Within r²SCAN+SOC, a Li_Pd center (next to 8 Pd and 4 Pt) in Pd3Pt2 in I4/mmm, no. 139 (1 of 15 replaced) is found to have a D(E) averaged from about 0.4 eV below to about 0.4 eV above E_F of 1.355 states/eV per atom.
Within DFT-HSE06, a Vac_Pd (q = 0) center (site 4 of 5) in Sn3Pd12Nb in P4/mmm, no. 123 (32-atom host supercell) is found to have a D(E) averaged from about 0.4 eV below to about 0.4 eV above E_F of 0.304 states/eV per atom.
Within r²SCAN+SOC, I substituting for S (site 1 of 2) in Y4CS3 in I4/mmm (1 in 12) is found to have a D(E) averaged from about 0.4 eV below to about 0.4 eV above E_F of 0.315 states/eV per atom.
A neutral Ti-on-Au antisite in Ti6PtAu in Pm-3 (32-atom cell) was studied in DFT-HSE06, where its D(E) averaged from about 0.4 eV below to about 0.4 eV above E_F equals 0.836 states/eV per atom.
Co3Fe2 in I4/mmm, no. 139 was studied in DFT-r2SCAN, where its D(E) averaged from about 0.4 eV below to about 0.4 eV above E_F equals 0.449 states/eV per atom, its electron spin polarization in an energy window around E_F equals -41.27 % and its highest spin magnetic moment among all atomic sites equals 2.908 μB.
Within optPBE-vdW, Ru2YGe2 in I4/mmm, no. 139 is found to have a D(E) averaged from about 0.4 eV below to about 0.4 eV above E_F of 0.528 states/eV per atom.
A Vac_Mg (q = 0) center in CoMg in Fd-3m, no. 227 (24-atom host supercell) was studied in DFT-HSE06 (remark: doubtful: the cells may differ in a second way, such as a distortion that only some of them made, so their differences needn't come from the stated change), where its D(E) averaged from about 0.4 eV below to about 0.4 eV above E_F equals 0.295 states/eV per atom and its electron spin polarization in an energy window around E_F equals -10.23 %.
Within DFT-HSE06, a neutral C-on-N antisite in HgFeC4N4S4 in I-4 (28-atom cell) is found to have a D(E) averaged from about 0.4 eV below to about 0.4 eV above E_F of 0.004 states/eV per atom, a total magnetization of the cell of 9 μB and a highest spin magnetic moment among all atomic sites of 3.733 μB.
Al7Pd2Y3 in R-3m, no. 166 was studied in r²SCAN+SOC, where its D(E) averaged from about 0.4 eV below to about 0.4 eV above E_F equals 0.456 states/eV per atom.
Within DFT (LDA), a Rh_Bi (q = 0) center in BiRhS2 in R-3m, no. 166 (28-atom host supercell) is found to have a D(E) averaged from about 0.4 eV below to about 0.4 eV above E_F of 0.317 states/eV per atom.
Nb3ZrC4 in R-3m, no. 166 was studied in BEEF-vdW, where its D(E) averaged from about 0.4 eV below to about 0.4 eV above E_F equals 0.346 states/eV per atom.
Within DFT-HSE06, Ti2Mo8Ge3Si3 in P1 is found to have a D(E) averaged from about 0.4 eV below to about 0.4 eV above E_F of 0.426 states/eV per atom.
Within BEEF-vdW, MoW2Mn6Si3 in C2/m is found to have a D(E) averaged from about 0.4 eV below to about 0.4 eV above E_F of 0.562 states/eV per atom and an E_mix (ref. WMn2Si and MoMn2Si, both P4/mmm) of 0.419 meV per atom.
A B_C center (next to 3 Hf, 1 Nb and 2 Ta) in NbTa4Hf3C8 in P2/m, no. 10 (1 of 16 replaced) was studied in BEEF-vdW, where its D(E) averaged from about 0.4 eV below to about 0.4 eV above E_F equals 0.270 states/eV per atom.
GaRhIr5Mo in Pmmm, no. 47 was studied in OFR2, where its D(E) averaged from about 0.4 eV below to about 0.4 eV above E_F equals 0.633 states/eV per atom and its E_mix (ref. MoRh6Ga and MoIr6Ga, both P4/mmm) equals -7.186 meV per atom.
A H_i (q = 0) center in Ag3PdBa2Sb4 in P-4m2, no. 115 (30-atom host supercell) was studied in DFT-r2SCAN (remark: doubtful), where its D(E) averaged from about 0.4 eV below to about 0.4 eV above E_F equals 0.352 states/eV per atom.
A neutral Bi-on-Ag antisite (site 2 of 2) in MgAg6Bi in P-6m2 (24-atom cell) was studied in TPSS, where its D(E) averaged from about 0.4 eV below to about 0.4 eV above E_F equals 0.308 states/eV per atom.
Within DFT-PBEsol, AuIr2Lu2YMg3 in Amm2, no. 38 is found to have a D(E) averaged from about 0.4 eV below to about 0.4 eV above E_F of 0.579 states/eV per atom and an E_mix (ref. Mg3Y3Ir2Au and Mg3Lu3Ir2Au, both P-62m) of 0.655 meV per atom.
Within DFT-HSE06, As substituting for Fe in tetragonal Fe2B in I4/mcm (1 in 16) (remark: doubtful: the cell isn't fully relaxed) is found to have a D(E) averaged from about 0.4 eV below to about 0.4 eV above E_F of 0.275 states/eV per atom, an electron spin polarization in an energy window around E_F of -31.42 %, a total magnetization of the cell of 40.87 μB and a highest spin magnetic moment among all atomic sites of 3.075 μB.
A Cd_Pt center (site 2 of 2) in D024 Pt3Ti in P63/mmc, no. 194 (8.33% Cd-doped) was studied in vdW-DF3-opt1, where its D(E) averaged from about 0.4 eV below to about 0.4 eV above E_F equals 0.676 states/eV per atom.
Within DFT-PBEsol, HfZrIr4Zn2 in P4/mmm (remark: doubtful) is found to have a D(E) averaged from about 0.4 eV below to about 0.4 eV above E_F of 0.198 states/eV per atom.
YRhPdIn in F-43m was studied in DFT-PBEsol, where its D(E) averaged from about 0.4 eV below to about 0.4 eV above E_F equals 0.618 states/eV per atom.
WGe2 in I4/mmm was studied in DFT-r2SCAN, where its D(E) averaged from about 0.4 eV below to about 0.4 eV above E_F equals 0.225 states/eV per atom.
Within DFT-HSE06, AlB2N2P in P3m1 (remark: doubtful: the k-mesh, or the interpolation on it, may be too coarse) is found to have a D(E) averaged from about 0.4 eV below to about 0.4 eV above E_F of 0.052 states/eV per atom.